Task: estimate the DFT (r2SCAN) result for Ba2HfZrO6 (Fm-3m) ((001) plane strained biaxially by -2%).
Answer: volume 14.2 A^3/atom

Task: estimate the hybrid DFT (HSE06) result for Ca2Cu2AsSb (P-6m2).
Answer: lowest optical-branch frequency at the BZ center (negative for an imaginary mode) 64.46 cm-1